Computed values

Compound & System & Method & Local moment μ_O (within atomic spheres, t = 5.07 fs) [μB] & Local moment μ_O (within atomic spheres, t = 10.79 fs) [μB] & Local moment μ_O (within atomic spheres, t = 16.62 fs) [μB] & Local moment μ_O (within atomic spheres, t = 25.4 fs) [μB] & Local moment μ_O (within atomic spheres, t = 36 fs) [μB] & Local moment μ_O (within atomic spheres, t = 46.19 fs) [μB] \\
\hline
initially bare Al(111), then modified (added O: 4.8 per nm²) & recoil ejection of O from the surface, kick along the outward normal to the O atom, which has 3 O-Al bonds to the surface and lies 0.01 Å below the highest atom, 0.83 nm² cell at 0 K, one trajectory after a recoil of 9.763 eV & r2SCAN molecular dynamics & 0.00 & 0.00 & 0.66 & 0.98 & 1.15 & 1.22 \\